compound	symmetry	system	theory	result
trigonal CHf$_2$N$_2$Ti	P3m1, no. 156	-	GGA-PBEsol	density of states within about 0.4 eV of the Fermi level 0.298 states/eV per atom
beta-brass (CuZn)	-	Li-on-Zn substitution, x_Li = 25%	PBEsol+D3(BJ)	density of states within about 0.4 eV of the Fermi level 0.264 states/eV per atom
monoclinic As$_8$MoNb$_2$Ta	Cm, no. 8	-	GGA-PBE	density of states within about 0.4 eV of the Fermi level 0.287 states/eV per atom
Fe4Co3Pd	Im-3m	neutral Co-on-Pd antisite, 32-atom cell	GGA-PBE	density of states within about 0.4 eV of the Fermi level 0.886 states/eV per atom; spin polarisation near the Fermi level -65.01 %; net spin moment of the cell 66.62 μB; largest spin moment on one atom 2.680 μB